Calculated properties

La₄Cu₂O [C2/m, #12], (31-1) surface by r2SCAN+rVV10 => work function 2.89 eV